Calculated properties

HISS predicts that the (010) surface of Co1 Fe1 Si1 (space group Pnma, No. 62) (film thickness 5.6 Å) (remark: doubtful) has a work function of 4.64 eV. DFT (LDA) predicts that Zr2PtSi2 (space group Immm) has a density of states within about 0.2 eV of the Fermi level of 0.567 states/eV per atom. DFT-PBEsol gives the (100) surface of Ir1 Rh2 Zn1 (space group I$\bar{4}$m2, No. 119) (film thickness 7.6 Å) a density of states within about 0.2 eV of the Fermi level of 0.994 states/eV per atom. hybrid DFT (HSE06) gives C2 Hf3 Sn1 (space group P6$_{3}$/mmc, No. 194) a density of states within about 0.4 eV of the Fermi level of 0.212 states/eV per atom.